Relaxed structures from a DFT study of these cases:
- an In dangling bond (backed by two P and one O) with added H near the interface of HfO2 on In-terminated InP(001)
- an In dangling bond (backed by two P and one O) near the interface of HfO2 on In-terminated InP(001)

They can include metastable forms and reference structures, such as a clean host or a free molecule. Learned potentials proposed many of the starting structures, and made any amorphous part.

A periodic cell (H3Hf40In48O91P40, charge -1), relaxed in r2SCAN:
222
Lattice="11.8136 0 0 0 11.8136 0 -0.8021 0.7051 27.9106" pbc="T T T"
O 1.331 1.605 0.229
In 9.144 5.588 0.169
In 11.667 8.818 0.24
In 5.266 9.233 0.226
H 9.581 10.48 0.223
In 8.744 0.162 0.612
In 11.512 3.106 0.708
In 2.728 0.115 1.138
P 7.152 4.505 1.497
P 1.288 4.833 1.635
P 3.991 7.546 1.629
P 10.026 7.487 1.64
P 6.91 10.534 1.731
P 4.295 1.917 1.837
P 1.029 10.357 1.983
P 9.995 1.711 2.135
In 5.619 6.058 2.987
In 8.445 9.005 3.092
In 2.599 3.327 3.204
In 11.533 6.07 3.213
In 5.586 0.196 3.308
In 2.633 8.911 3.339
In 8.406 3.215 3.364
In 11.485 0.158 3.452
P 4.148 4.71 4.644
P 7.019 7.51 4.596
P 1.229 1.713 4.721
P 9.989 4.666 4.736
P 9.913 10.437 4.68
P 4.071 10.512 4.736
P 7.023 1.652 4.807
P 1.115 7.515 4.789
In 2.618 0.189 6.242
In 11.467 3.136 6.188
In 5.489 3.168 6.166
In 2.657 6.078 6.219
In 8.483 6.116 6.205
In 5.584 8.999 6.153
In 11.446 9.063 6.18
In 8.536 11.948 6.217
P 6.959 4.607 7.63
P 9.989 7.611 7.624
P 10.047 1.592 7.679
P 4.082 1.69 7.685
P 1.16 4.59 7.662
P 4.1 7.574 7.689
P 1.113 10.52 7.677
P 7.063 10.456 7.657
In 8.448 3.039 9.043
In 11.545 6.157 9.08
In 5.586 11.977 9.072
In 2.576 3.113 9.201
In 5.539 6.075 9.203
In 2.591 9.037 9.164
In 8.542 9.008 9.191
H 8.63 5.883 9.299
In 11.525 11.977 9.258
P 9.529 5.061 10.124
P 7.061 1.572 10.599
P 4.099 10.554 10.552
P 1.115 1.713 10.711
P 3.984 4.658 10.694
P 1.132 7.558 10.676
P 7.017 7.576 10.657
P 10.059 10.416 10.701
In 11.354 3.542 11.864
In 5.519 3.084 11.97
In 5.546 9.11 12.03
In 2.65 12.036 12.023
In 8.572 11.919 12.114
In 8.482 6.075 12.177
In 2.479 6.107 12.305
In -0.349 8.91 12.302
P 10.076 1.722 13.378
P 6.993 4.478 13.474
P 1.309 10.514 13.528
P 4.149 1.638 13.599
P 4.105 7.708 13.567
P 7.031 10.484 13.583
P 9.989 7.327 13.745
P 0.932 4.729 13.829
In 11.349 11.877 14.686
In 8.39 2.849 14.83
In 2.829 3.433 14.766
In 5.631 6.12 14.797
In 8.407 8.881 14.996
In 2.969 9.379 15.111
In 5.781 12.123 15.066
O 10.181 10.183 15.178
O 4.031 5.06 15.639
In 11.1 5.965 15.74
O 7.246 1.49 15.947
O 9.525 4.309 15.883
O 7.103 7.165 15.891
O 4.491 10.629 16.03
H 2.184 8.972 16.59
O -0.355 7.929 16.715
O 2.533 3.073 16.834
O -0.174 11.812 16.76
Hf 10.728 9.847 17.045
O 0.991 5.641 17.169
O 8.634 9.036 17.164
Hf 3.155 5.105 17.45
O 5.086 1.154 17.616
O 7.022 3.621 17.711
Hf 8.958 4.087 17.776
O 6.842 11.235 17.794
O 9.136 2.042 17.909
O 10.295 5.756 17.929
O 3.022 7.113 17.866
Hf 7.21 7.399 17.87
O -0.02 2.815 17.969
Hf 4.859 10.857 17.956
Hf 7.13 1.518 18.146
Hf 1 7.549 18.228
Hf 3.419 2.013 18.259
O 5.841 8.804 18.271
O 9.773 11.12 18.326
Hf 10.95 1.068 18.373
O 4.421 3.852 18.377
O 5.491 6.31 18.38
O 0.59 9.541 18.362
O 2.948 11.781 18.428
Hf 0.097 4.543 18.811
O 7.873 5.605 18.928
Hf 8.129 10.172 19.027
O 2.068 4.84 19.235
Hf 6.018 4.558 19.443
Hf 4.269 7.666 19.43
O 8.526 7.978 19.407
O 4.006 9.778 19.543
O 9.945 4.14 19.606
O 0.471 11.9 19.623
Hf 1.887 10.436 19.676
O 6.317 2.581 19.85
O -0.186 6.86 19.893
O 7.748 12.268 19.906
Hf 9.546 6.326 19.998
O 2.164 8.188 19.959
O 3.096 2.472 20.174
O 10.413 1.493 20.519
O 4.162 5.629 20.524
O 6.815 9.816 20.629
O 9.519 10.124 20.618
O 5.019 12.113 20.677
O 0.328 4.057 20.805
Hf 2.337 4.301 21.183
Hf 10.969 11.475 21.255
Hf 6.787 1.4 21.406
O 4.87 8.006 21.397
O 0.559 9.894 21.355
Hf 4.988 10.221 21.434
Hf 10.26 3.288 21.473
O 6.511 4.999 21.486
O 2.845 11.087 21.498
O 9.32 5.222 21.726
Hf 0.996 7.789 21.714
Hf 3.402 1.256 21.774
O 8.255 2.743 22.051
Hf 8.223 9.898 22.123
O 1.994 2.675 22.334
Hf 5.029 6.138 22.335
O 1.835 5.98 22.375
O 5.027 2.103 22.54
O 8.219 7.977 22.506
O 6.73 11.404 22.613
O 0.447 12.267 22.622
O 9.681 11.226 22.842
O -0.463 7.714 22.941
O 2.306 8.748 22.992
O 3.932 4.531 23.083
Hf 7.877 4.619 23.154
O -0.592 3.395 23.261
Hf 1.64 10.683 23.262
O 4.626 10.195 23.42
O 2.748 0.746 23.762
Hf 0.774 2.064 23.919
O 6.536 6.065 23.859
O 4.042 6.802 24.136
O 6.574 3.281 24.345
O 9.105 5.95 24.305
O 8.056 9.848 24.269
O -0.049 10.02 24.299
Hf 4.63 3.002 24.413
Hf 2.237 5.666 24.414
Hf 8.06 7.748 24.486
O 8.982 3.437 24.574
Hf 6.261 10.885 24.613
O 10.848 0.916 24.749
O 2.192 3.589 24.699
O 0.199 5.9 24.808
O 6.008 8.477 24.766
Hf 3.742 8.808 24.782
Hf 9.893 10.802 24.809
O 5.24 0.906 24.938
Hf -0.101 8.041 24.907
O 2.46 10.365 25.127
Hf 10.444 4.667 25.166
O 1.976 7.6 25.298
O 7.97 12.036 25.277
O 9.809 8.571 25.391
Hf 7.84 2.153 25.61
Hf 5.505 6.555 25.715
Hf 3.415 12.085 25.776
O 1.44 1.22 25.915
O -0.066 3.235 25.882
O 4.978 4.625 25.959
O 4.841 10.434 26.091
O 3.729 2.379 26.393
O 7.357 6.882 26.386
Hf -0.604 1.191 26.645
Hf 1.86 3.265 26.691
O 2.246 5.223 26.696
O 4.201 7.794 26.655
O 10.678 11.067 26.752
O 9.424 2.027 26.966
O 9.791 5.048 27.109
O 0.196 8.201 27.067
O 6.75 2.265 27.298
In 1.987 7.16 27.516
O 3.133 11.572 27.739
In 5.129 3.476 27.811

A periodic cell (H3Hf40In48O91P40, charge +1), relaxed in r2SCAN:
222
Lattice="11.8136 0 0 0 11.8136 0 -0.8021 0.7051 27.9106" pbc="T T T"
In 9.148 5.582 0.148
O 1.341 1.603 0.224
In 11.669 8.816 0.221
In 5.277 9.245 0.215
H 9.574 10.442 0.219
In 8.765 0.149 0.575
In 11.533 3.105 0.707
In 2.731 0.121 1.128
P 7.163 4.49 1.488
P 1.323 4.823 1.641
P 4.019 7.539 1.616
P 10.037 7.478 1.632
P 6.929 10.536 1.735
P 4.315 1.905 1.846
P 1.043 10.344 1.977
P 10.02 1.679 2.121
In 5.637 6.043 2.961
In 8.468 8.998 3.07
In 2.638 3.323 3.208
In 11.552 6.065 3.18
In 5.602 0.194 3.303
In 8.422 3.181 3.321
In 2.671 8.911 3.303
In 11.499 0.132 3.444
P 7.026 7.513 4.59
P 1.245 1.7 4.705
P 10.012 4.634 4.695
P 4.204 4.699 4.667
P 9.931 10.407 4.71
P 4.09 10.506 4.74
P 7.047 1.648 4.813
P 1.165 7.5 4.754
In 8.448 6.035 6.11
In 5.574 8.972 6.141
In 11.549 9.067 6.134
In 2.633 0.191 6.218
In 11.494 3.123 6.151
In 5.557 3.173 6.196
In 2.688 6.073 6.197
In 8.575 11.967 6.206
P 10.199 7.347 7.47
P 1.179 4.587 7.632
P 7.038 10.493 7.638
P 10.038 1.637 7.671
P 4.087 1.703 7.671
P 7.031 4.625 7.708
P 4.097 7.58 7.7
P 1.127 10.535 7.691
H 9.452 8.203 8.32
In 8.537 3.112 9.126
In 5.565 12.027 9.075
In 2.609 3.155 9.155
In -0.236 6.019 9.186
In 5.529 6.087 9.188
In 2.593 9.048 9.171
In 11.481 11.997 9.202
In 8.191 9.36 9.552
P 7.067 1.607 10.592
P 1.138 1.71 10.647
P 10.014 4.593 10.585
P 4.114 10.56 10.559
P 3.999 4.664 10.684
P 7.011 7.509 10.734
P 1.109 7.589 10.672
P 10.083 10.467 10.76
In 5.514 3.087 11.982
In 2.665 12.047 12.035
In -0.265 3.262 12.134
In 8.587 6.007 12.147
In 5.513 9.104 12.107
In 8.524 11.96 12.142
In 2.498 6.133 12.247
In -0.346 8.898 12.366
P 6.971 4.527 13.446
P 10.003 1.723 13.465
P 1.3 10.545 13.519
P 4.138 1.651 13.604
P 4.058 7.706 13.599
P 7.006 10.512 13.609
P 0.932 4.782 13.786
P 9.968 7.34 13.767
In 11.356 11.886 14.714
In 2.806 3.439 14.76
In 5.611 6.135 14.824
In 8.301 2.93 14.873
In 8.386 8.907 15.018
In 2.936 9.402 15.133
In 5.736 12.137 15.127
O 10.175 10.204 15.169
O 3.975 5.069 15.598
In 11.005 6.015 15.811
O 7.235 1.499 15.932
O 9.485 4.345 15.893
O 7.089 7.185 15.885
O 4.461 10.623 16.04
H 2.094 8.986 16.567
O -0.394 7.954 16.724
O 2.495 3.087 16.809
O -0.18 11.831 16.767
O 0.95 5.658 17.137
Hf 10.713 9.875 17.057
O 8.618 9.053 17.161
Hf 3.127 5.124 17.443
O 5.06 1.167 17.565
O 6.997 3.639 17.685
Hf 8.927 4.103 17.8
O 2.995 7.131 17.841
O 6.815 11.253 17.78
O 9.104 2.06 17.913
O 10.254 5.778 17.929
Hf 7.19 7.409 17.878
O -0.065 2.843 17.953
Hf 4.836 10.867 17.976
Hf 7.105 1.533 18.149
Hf 3.395 2.025 18.237
Hf 0.974 7.56 18.234
O 4.394 3.862 18.345
O 5.463 6.316 18.346
O 5.824 8.816 18.273
O 9.747 11.149 18.311
Hf 10.924 1.095 18.389
O 0.571 9.552 18.358
O 2.933 11.794 18.425
Hf 0.067 4.565 18.811
O 7.84 5.614 18.95
Hf 8.104 10.194 19.026
O 2.042 4.868 19.215
Hf 5.981 4.574 19.445
Hf 4.246 7.672 19.421
O 8.499 7.993 19.403
O 3.979 9.779 19.538
O 9.924 4.168 19.616
O 0.454 11.912 19.615
Hf 1.867 10.448 19.679
O 6.296 2.594 19.833
O -0.214 6.861 19.887
O 2.142 8.187 19.947
O 7.726 12.28 19.89
Hf 9.514 6.346 20.028
O 3.084 2.485 20.152
O 10.398 1.505 20.511
O 4.16 5.628 20.499
O 6.8 9.825 20.623
O 9.503 10.142 20.602
O 5.005 12.112 20.645
O 0.315 4.059 20.792
Hf 2.322 4.305 21.17
O 0.544 9.902 21.345
Hf 10.957 11.483 21.255
Hf 6.769 1.409 21.401
O 4.854 8.008 21.38
Hf 4.974 10.226 21.429
Hf 10.244 3.298 21.48
O 6.494 4.998 21.482
O 2.833 11.095 21.491
O 9.308 5.228 21.741
Hf 0.986 7.796 21.713
Hf 3.385 1.263 21.755
O 8.241 2.745 22.041
Hf 8.214 9.901 22.116
O 1.981 2.68 22.316
Hf 5.016 6.14 22.328
O 1.827 5.985 22.357
O 5.014 2.101 22.521
O 8.222 7.976 22.492
O 6.721 11.416 22.601
O 0.44 12.273 22.614
O 9.673 11.225 22.836
O -0.475 7.717 22.934
O 2.302 8.758 22.976
O 3.919 4.532 23.063
Hf 7.859 4.619 23.159
O -0.6 3.404 23.261
Hf 1.629 10.688 23.26
O 4.62 10.201 23.412
O 2.743 0.758 23.752
Hf 0.768 2.065 23.911
O 6.522 6.071 23.851
O 4.031 6.801 24.126
O 6.56 3.28 24.332
O 9.089 5.951 24.315
O 8.045 9.849 24.255
O -0.057 10.02 24.294
Hf 4.615 3.001 24.399
Hf 2.225 5.67 24.399
Hf 8.049 7.751 24.477
O 8.97 3.436 24.57
Hf 6.256 10.891 24.604
O 10.843 0.917 24.74
O 2.187 3.59 24.685
O 0.189 5.9 24.797
O 5.996 8.476 24.758
Hf 3.736 8.811 24.766
Hf 9.884 10.802 24.804
O 5.234 0.914 24.929
Hf -0.116 8.04 24.902
O 2.458 10.37 25.118
Hf 10.438 4.666 25.155
O 1.964 7.607 25.274
O 7.963 12.032 25.274
O 9.798 8.578 25.392
Hf 7.825 2.15 25.597
Hf 5.495 6.555 25.705
Hf 3.41 12.089 25.767
O 1.437 1.223 25.903
O -0.075 3.238 25.883
O 4.975 4.623 25.952
O 4.84 10.44 26.085
O 3.721 2.383 26.392
O 7.344 6.886 26.384
Hf -0.606 1.193 26.633
O 4.181 7.795 26.645
Hf 1.854 3.273 26.675
O 2.242 5.23 26.683
O 10.681 11.069 26.747
O 9.411 2.011 26.958
O 9.799 5.041 27.115
O 0.201 8.194 27.064
O 6.748 2.257 27.297
In 2.011 7.175 27.483
O 3.137 11.575 27.737
In 5.126 3.468 27.793

A periodic cell (H3Hf40In48O91P40, charge +1), relaxed in r2SCAN:
222
Lattice="11.8136 0 0 0 11.8136 0 -0.8021 0.7051 27.9106" pbc="T T T"
In 9.139 5.585 0.148
O 1.325 1.609 0.227
In 11.651 8.825 0.227
In 5.258 9.242 0.214
H 9.632 10.467 0.319
In 8.772 0.173 0.589
In 11.53 3.12 0.711
In 2.718 0.125 1.13
P 7.146 4.502 1.485
P 10.027 7.477 1.636
P 3.975 7.552 1.616
P 1.313 4.837 1.654
P 6.92 10.548 1.711
P 4.296 1.916 1.842
P 1.024 10.357 1.981
P 10.01 1.718 2.134
In 5.598 6.051 2.935
In 8.455 9.011 3.052
In 2.623 3.329 3.216
In 11.535 6.069 3.194
In 5.592 0.201 3.287
In 8.405 3.211 3.334
In 2.635 8.92 3.322
In 11.484 0.153 3.442
P 6.971 7.535 4.538
P 1.227 1.718 4.72
P 4.193 4.704 4.668
P 9.989 4.666 4.726
P 9.922 10.417 4.693
P 4.072 10.52 4.729
P 7.036 1.654 4.802
P 1.133 7.499 4.787
In 8.377 6.081 6.074
In 5.585 9.017 6.133
In 2.621 0.198 6.216
In 11.45 3.118 6.165
In 5.549 3.171 6.194
In 2.71 6.104 6.202
In 11.514 9.072 6.156
In 8.541 11.951 6.197
P 9.754 7.739 7.474
P 1.196 4.578 7.619
P 10.04 1.598 7.671
P 4.104 1.68 7.671
P 7.033 4.622 7.696
P 4.137 7.58 7.699
P 1.129 10.529 7.691
P 7.056 10.477 7.655
H 10.433 6.733 8.212
In 8.543 3.092 9.091
In 2.637 9.058 9.141
In 5.603 11.999 9.075
In 2.643 3.124 9.156
In 5.562 6.084 9.211
In 11.484 11.965 9.231
In 8.473 9.074 9.251
In 0.062 5.785 9.494
P 7.078 1.611 10.585
P 1.144 1.706 10.647
P 10.005 4.558 10.613
P 4.13 10.56 10.562
P 4.006 4.662 10.685
P 7.067 7.529 10.688
P 1.176 7.635 10.725
P 10.066 10.415 10.724
In 5.525 3.082 11.981
In 2.677 12.042 12.033
In 8.57 6.026 12.143
In 5.577 9.095 12.059
In 8.526 11.907 12.088
In -0.261 3.216 12.179
In 2.557 6.137 12.301
In 11.444 8.928 12.378
P 6.984 4.516 13.447
P 9.986 1.677 13.454
P 1.314 10.543 13.521
P 4.151 1.645 13.602
P 4.12 7.722 13.595
P 7.021 10.502 13.605
P 0.945 4.776 13.789
P 9.976 7.328 13.767
In 11.367 11.877 14.718
In 2.821 3.43 14.764
In 5.628 6.12 14.834
In 8.312 2.914 14.87
In 8.395 8.897 15.019
In 2.957 9.394 15.124
In 5.75 12.123 15.118
O 10.189 10.189 15.169
O 3.978 5.07 15.601
In 11.002 6.012 15.818
O 7.231 1.498 15.936
O 9.491 4.331 15.894
O 7.105 7.171 15.894
O 4.463 10.626 16.041
H 2.098 8.96 16.543
O -0.402 7.949 16.734
O 2.494 3.086 16.81
O -0.183 11.832 16.771
O 0.945 5.656 17.14
Hf 10.712 9.873 17.062
O 8.616 9.055 17.163
Hf 3.122 5.123 17.445
O 5.055 1.169 17.58
O 6.99 3.641 17.688
Hf 8.92 4.103 17.8
O 2.991 7.13 17.846
O 6.812 11.255 17.78
O 9.101 2.062 17.915
O 10.247 5.775 17.93
Hf 7.188 7.41 17.885
O -0.06 2.84 17.961
Hf 4.833 10.87 17.978
Hf 7.099 1.535 18.151
Hf 3.389 2.025 18.242
Hf 0.971 7.558 18.239
O 5.82 8.818 18.273
O 9.744 11.149 18.314
Hf 10.92 1.095 18.392
O 4.387 3.865 18.351
O 5.46 6.318 18.352
O 0.576 9.552 18.353
O 2.926 11.794 18.426
Hf 0.062 4.563 18.815
O 7.835 5.614 18.955
Hf 8.1 10.196 19.026
O 2.035 4.871 19.218
Hf 4.242 7.674 19.424
O 8.496 7.994 19.406
Hf 5.974 4.576 19.451
O 3.974 9.781 19.54
O 9.918 4.166 19.617
O 0.447 11.91 19.618
Hf 1.862 10.448 19.682
O 6.292 2.597 19.838
O -0.22 6.861 19.889
O 7.719 12.281 19.893
Hf 9.508 6.345 20.032
O 2.137 8.188 19.952
O 3.075 2.487 20.156
O 10.391 1.505 20.514
O 4.153 5.632 20.503
O 6.792 9.828 20.623
O 9.497 10.142 20.604
O 4.996 12.116 20.648
O 0.307 4.061 20.797
Hf 2.314 4.308 21.174
O 0.537 9.903 21.347
Hf 10.949 11.484 21.257
Hf 6.76 1.41 21.404
O 4.847 8.011 21.384
Hf 4.967 10.229 21.432
Hf 10.235 3.299 21.482
O 6.485 5 21.488
O 2.826 11.097 21.495
O 9.298 5.227 21.742
Hf 0.977 7.798 21.716
Hf 3.377 1.265 21.759
O 8.233 2.745 22.047
Hf 8.205 9.902 22.115
O 1.972 2.683 22.321
Hf 5.008 6.144 22.333
O 1.818 5.988 22.362
O 5.005 2.104 22.524
O 8.212 7.977 22.491
O 6.71 11.415 22.603
O 0.431 12.275 22.617
O 9.66 11.232 22.836
O -0.486 7.718 22.935
O 2.29 8.759 22.983
O 3.909 4.535 23.065
Hf 7.849 4.619 23.163
O -0.612 3.407 23.265
Hf 1.621 10.691 23.263
O 4.608 10.203 23.415
O 2.735 0.762 23.756
Hf 0.758 2.068 23.915
O 6.513 6.074 23.854
O 4.021 6.806 24.131
O 6.547 3.284 24.335
O 9.079 5.951 24.314
O 8.035 9.85 24.252
O -0.068 10.022 24.292
Hf 4.602 3.005 24.4
Hf 2.214 5.673 24.404
Hf 8.039 7.752 24.476
O 8.957 3.436 24.579
Hf 6.245 10.888 24.607
O 10.832 0.922 24.742
O 2.175 3.595 24.69
O 0.179 5.904 24.799
O 5.987 8.482 24.76
Hf 3.724 8.816 24.772
Hf 9.873 10.804 24.804
O 5.229 0.917 24.934
Hf -0.128 8.043 24.903
O 2.445 10.374 25.122
Hf 10.428 4.667 25.155
O 1.954 7.61 25.283
O 7.952 12.025 25.289
O 9.786 8.58 25.389
Hf 7.807 2.148 25.599
Hf 5.485 6.561 25.71
Hf 3.401 12.093 25.77
O 1.425 1.226 25.907
O -0.087 3.239 25.886
O 4.959 4.63 25.952
O 4.826 10.442 26.085
O 3.712 2.386 26.392
O 7.336 6.889 26.383
Hf -0.62 1.195 26.635
Hf 1.843 3.275 26.679
O 2.224 5.232 26.691
O 4.175 7.802 26.652
O 10.669 11.071 26.743
O 9.393 2.005 26.964
O 9.792 5.045 27.115
O 0.178 8.2 27.064
O 6.739 2.268 27.3
In 1.984 7.179 27.488
O 3.124 11.58 27.738
In 5.115 3.475 27.794

A periodic cell (H3Hf40In48O91P40, charge +1), relaxed in r2SCAN:
222
Lattice="11.8136 0 0 0 11.8136 0 -0.8021 0.7051 27.9106" pbc="T T T"
In 9.151 5.587 0.144
O 1.332 1.608 0.222
In 11.669 8.821 0.227
In 5.273 9.244 0.216
H 9.665 10.478 0.349
In 8.792 0.181 0.596
In 11.545 3.121 0.716
In 2.729 0.127 1.123
P 7.156 4.509 1.477
P 1.328 4.84 1.65
P 4.008 7.548 1.621
P 10.039 7.478 1.631
P 6.938 10.547 1.709
P 4.307 1.915 1.836
P 1.042 10.356 1.976
P 10.026 1.724 2.146
In 5.634 6.054 2.96
In 8.474 9.015 3.054
In 2.64 3.333 3.212
In 11.549 6.072 3.192
In 5.602 0.198 3.279
In 8.423 3.239 3.327
In 2.661 8.924 3.312
In 11.504 0.147 3.445
P 7.043 7.517 4.573
P 1.249 1.714 4.712
P 4.199 4.713 4.67
P 10.005 4.675 4.73
P 9.938 10.415 4.699
P 4.098 10.514 4.735
P 7.033 1.682 4.774
P 1.152 7.512 4.766
In 8.557 0.19 6.143
In 5.599 8.973 6.114
In 2.64 0.197 6.214
In 11.491 3.139 6.154
In 5.553 3.182 6.191
In 2.68 6.085 6.2
In 8.483 6.12 6.16
In 11.505 9.033 6.161
P 1.146 4.625 7.64
P 10.03 7.541 7.642
P 7.049 10.515 7.602
P 10.043 1.624 7.658
P 4.098 1.701 7.675
P 7.046 4.629 7.69
P 4.119 7.581 7.692
P 1.129 10.533 7.674
In 8.893 9.392 8.867
In 8.547 3.112 9.107
In 2.586 3.158 9.132
In 5.6 12.022 9.08
In 5.472 5.999 9.167
In 11.516 6.096 9.158
In 2.599 9.045 9.15
In 11.527 12.019 9.206
H 7.715 7.986 9.938
P 4.118 10.564 10.537
P 7.074 1.62 10.583
P 10.027 4.586 10.57
P 1.157 1.717 10.654
P 3.968 4.621 10.697
P 1.129 7.579 10.659
P 10.114 10.476 10.751
P 6.873 7.32 10.873
In 5.509 3.067 11.989
In 2.67 12.034 12.033
In -0.264 3.255 12.131
In 5.515 9.147 12.097
In 8.508 11.931 12.088
In 8.609 5.909 12.203
In 2.496 6.124 12.25
In -0.32 8.882 12.34
P 10 1.689 13.431
P 6.961 4.474 13.49
P 1.308 10.529 13.516
P 4.135 1.633 13.611
P 4.076 7.701 13.579
P 7.022 10.507 13.605
P 0.93 4.772 13.788
P 9.977 7.33 13.756
In 11.356 11.868 14.703
In 2.804 3.428 14.762
In 5.609 6.123 14.828
In 8.325 2.879 14.882
In 8.391 8.889 15.013
In 2.947 9.381 15.127
In 5.737 12.122 15.129
O 10.177 10.186 15.164
O 3.966 5.065 15.595
In 11.007 6.005 15.809
O 7.243 1.464 15.942
O 9.491 4.321 15.888
O 7.091 7.175 15.881
O 4.466 10.606 16.038
H 2.095 8.969 16.555
O -0.397 7.943 16.725
O 2.495 3.077 16.81
O -0.186 11.823 16.759
O 0.949 5.649 17.137
Hf 10.712 9.866 17.054
O 8.616 9.043 17.157
Hf 3.128 5.117 17.446
O 5.059 1.155 17.565
O 6.995 3.625 17.685
Hf 8.924 4.092 17.794
O 2.992 7.124 17.841
O 6.812 11.239 17.79
O 9.104 2.05 17.91
O 10.25 5.767 17.921
Hf 7.186 7.399 17.876
O -0.062 2.832 17.954
Hf 4.834 10.855 17.977
Hf 7.104 1.519 18.154
Hf 3.395 2.014 18.237
Hf 0.972 7.55 18.234
O 4.393 3.852 18.346
O 5.458 6.303 18.34
O 5.818 8.802 18.272
O 9.746 11.137 18.31
Hf 10.924 1.085 18.386
O 0.573 9.544 18.352
O 2.931 11.783 18.423
Hf 0.065 4.555 18.809
O 7.837 5.605 18.945
Hf 8.106 10.181 19.026
O 2.039 4.862 19.215
Hf 5.98 4.564 19.445
Hf 4.243 7.661 19.421
O 8.494 7.983 19.4
O 3.976 9.77 19.539
O 9.92 4.159 19.612
O 0.451 11.902 19.613
Hf 1.864 10.438 19.679
O 6.293 2.584 19.835
O -0.22 6.852 19.883
O 2.138 8.178 19.948
O 7.727 12.272 19.895
Hf 9.51 6.336 20.026
O 3.08 2.477 20.151
O 10.396 1.497 20.508
O 4.158 5.622 20.496
O 6.797 9.818 20.623
O 9.503 10.131 20.602
O 5.002 12.104 20.645
O 0.311 4.052 20.791
Hf 2.317 4.299 21.171
O 0.541 9.894 21.344
Hf 10.954 11.476 21.254
Hf 6.765 1.401 21.404
O 4.851 8.001 21.38
Hf 4.971 10.218 21.43
Hf 10.24 3.29 21.476
O 6.491 4.989 21.481
O 2.83 11.088 21.491
O 9.302 5.219 21.736
Hf 0.982 7.79 21.715
Hf 3.381 1.255 21.755
O 8.239 2.736 22.043
Hf 8.211 9.894 22.115
O 1.976 2.674 22.316
Hf 5.014 6.133 22.328
O 1.823 5.978 22.358
O 5.009 2.094 22.521
O 8.219 7.97 22.488
O 6.717 11.408 22.603
O 0.436 12.267 22.614
O 9.667 11.224 22.834
O -0.479 7.71 22.936
O 2.296 8.751 22.978
O 3.915 4.526 23.06
Hf 7.856 4.609 23.16
O -0.608 3.396 23.258
Hf 1.626 10.683 23.261
O 4.614 10.194 23.412
O 2.74 0.754 23.752
O 6.52 6.065 23.848
Hf 0.762 2.06 23.911
O 4.029 6.797 24.125
O 6.554 3.273 24.33
O 9.087 5.942 24.309
O 8.044 9.841 24.252
O -0.061 10.014 24.291
Hf 4.608 2.996 24.397
Hf 2.221 5.666 24.4
Hf 8.048 7.743 24.474
O 8.962 3.428 24.579
Hf 6.253 10.879 24.606
O 10.838 0.913 24.74
O 2.182 3.586 24.684
O 0.186 5.895 24.798
O 5.994 8.473 24.758
Hf 3.731 8.806 24.769
Hf 9.881 10.796 24.803
O 5.236 0.907 24.932
Hf -0.119 8.035 24.904
O 2.452 10.366 25.119
Hf 10.433 4.659 25.155
O 1.962 7.601 25.277
O 7.958 12.016 25.29
O 9.794 8.569 25.39
Hf 7.812 2.139 25.598
Hf 5.493 6.552 25.705
Hf 3.408 12.084 25.767
O 1.432 1.217 25.906
O -0.079 3.228 25.875
O 4.967 4.62 25.947
O 4.833 10.432 26.084
O 3.719 2.378 26.387
O 7.345 6.879 26.377
Hf -0.613 1.189 26.634
O 4.179 7.788 26.647
Hf 1.851 3.268 26.673
O 2.234 5.225 26.686
O 10.675 11.063 26.741
O 9.4 1.999 26.963
O 9.804 5.041 27.115
O 0.199 8.197 27.065
O 6.748 2.265 27.3
In 2.004 7.172 27.488
O 3.136 11.577 27.736
In 5.123 3.471 27.791
